Computed values

HSE06 run on AgClF2 (P-1, no. 2) finished: calculated bandgap energy = 1.98 eV
r2SCAN run on Hf3O (R32, no. 155) finished: avg. Bader charge (Hf) = 0.50 e, avg. Bader charge (O) = -1.51 e